Compound  Space group  System  Method  Carbon-13 contact hyperfine coupling [MHz]  ¹³C anisotropic hyperfine parameter b (A∥ = a + 2b) [MHz]  Site spin magnetisation (Voronoi-cell integration) [electrons]  s-projected spin magnetization within the atom's PAW sphere [electrons]  Atomic p spin population ρ_p (PAW sphere) [electrons]
carbon (C)  No. 227  point defect Pt_C, charge +1, spin 1/2, about C3v symmetry, nucleus: C with 3 C at 1.49 to 1.52 Å and 1 Pt at 1.86 Å, 3.12 Å from the atom with the most spin, mean of 3 alike  HSE06 hybrid DFT  2.15  4.21  0.038  0.001  0.017